| crystal | space group | case | method | theoretical energy band gap [eV] |
|---|---|---|---|---|
| Ta2CuRuNi2Ga2 | C222 | - | DFT (LDA) | 0.00 |
| TaPd2Al | P4/mmm | under biaxial strain of -1% in the (001) plane | HISS+SOC | 0.00 |